Calculated properties

r²SCAN+U+rVV10 predicts that CaMn₃Cl₈ (R3̄m, No. 166) has a Mn 3d electron count per atom (filled states) of 5.2, a centroid of the occupied Mn 3d PDOS (E_VBM = 0) of -2.75 eV, a Cl 3p electron count per atom (filled states) of 5.7 and a centroid of the occupied Cl 3p PDOS (E_VBM = 0) of -2.36 eV.
r²SCAN+U+rVV10 predicts that RbNaMnI₄ (P2₁/m, No. 11) has a magnetization M of 0.00 μ_B/atom.